{"formula": "hcp Cu", "sg": "#194", "xc": "PBE+D3(BJ)", "density of states within about 0.2 eV of the Fermi level [states/eV per atom]": 0.323, "mean Fermi velocity [10⁵ m/s]": 9.971}
{"formula": "AlAg6Sb", "sg": "#25", "xc": "vdW-DF-C09", "density of states within about 0.2 eV of the Fermi level [states/eV per atom]": 0.279}
{"formula": "Ga2Al2La", "sg": "#164", "xc": "PBE", "density of states within about 0.2 eV of the Fermi level [states/eV per atom]": 0.504, "Drude plasma energy (mean over directions) [eV]": 4.348, "Drude plasma energy (in the basal plane) [eV]": 4.231, "Drude plasma energy (along c) [eV]": 4.572, "resistivity times mean free path, ρλ (mean over directions) [10⁻¹⁶ Ω m²]": 15.91, "resistivity times mean free path, ρλ (in the basal plane) [10⁻¹⁶ Ω m²]": 16.31}
{"formula": "SnSi2", "sg": "Fm-3m", "xc": "PBE", "density of states within about 0.2 eV of the Fermi level [states/eV per atom]": 0.594, "mean Fermi velocity [10⁵ m/s]": 10.61}